DFT results

At the r²SCAN level, the (100) surface plane of Zn2In3 (P4/mbm) (3.6 Å film) (remark: doubtful) shows an electronic DOS in a window of about ±0.2 eV centered on the Fermi energy of 0.659 states/eV per atom.
According to r²SCAN, the (010) surface plane of Sc2ZrCoCu2Al3 (Amm2) (17.0 Å film) has an electronic DOS in a window of about ±0.2 eV centered on the Fermi energy of 0.802 states/eV per atom.